InCdMgCuSe₄ (No. 82) was studied in r²SCAN+rVV10, where its theoretical bandgap equals 0.71 eV.
TaMg₃O₅ (No. 12) was studied in r2SCAN, where its magnetic moment equals 0.00 μB/atom.
Ti₃Zn₂O₈ (No. 14) was studied in r2SCAN, where its shear modulus equals 35 GPa and its modulus of elasticity equals 95 GPa.
Within r²SCAN+rVV10, Cu4(SO4)Te (P21/c) is found to have a volume of 13.3 Å^3/atom.
RhGaF₆ (No. 12) was studied in r2SCAN, where its magnetic moment equals 0.00 μB/atom.
Within r2SCAN, MnMgN₂ (No. 122) is found to have a maximum magnetic moment on an individual atom of 2.36 μB, a spontaneous magnetization of 0.00 T, a spin polarization ratio at the Fermi energy (absolute value) of 0.00 % and a magnetic energy difference ΔE = E_other − EFM (lowest-energy other order) of -11 meV per magnetic atom.
Be₂SiON₂ (No. 119) was studied in AFQMC on cohesion (against r²SCAN), where its auxiliary-field quantum Monte Carlo correction to the cohesive energy equals -0.06 eV atom⁻¹.
A (120) slab of Ga₂Ni₃As (No. 62) (ISPIN = 1) was studied in r2SCAN, where its surface energy equals 1.38 J m⁻².